DFT results

| formula | space group | method | shear modulus G [GPa] | Young's modulus (Y) [GPa] | Poisson's ratio (μ) | crystal density [g/cm³] | inverse volume compressibility [GPa] | universal elastic anisotropy (AU) |
|---|---|---|---|---|---|---|---|---|
| Zr7Pt3 | P63mc | DFT (r2SCAN) | 34.8 | 94.8 | 0.36 | 9.39 | 114 | 0.03 |
| Sr3Cu2Ga7 | R-3m | DFT (r2SCAN) | 39.6 | 97.2 | 0.23 | 6.04 | 59.6 | 0.10 |